DFT results

[PBEsol] Hf3N2O3 in #63, uniaxial [100] strain of -1.5%: lattice constant a = 3.962 angstrom, cell parameter along the b axis = 10.54 angstrom, lattice constant c = 10.54 angstrom, crystal density = 9.228 g cm⁻³, mean nearest-neighbour distance = 2.075 angstrom, smallest first-neighbour distance of oxygen = 2.063 angstrom
[B3LYP] lonsdaleite Ge: calculated smallest direct gap = 0.858 eV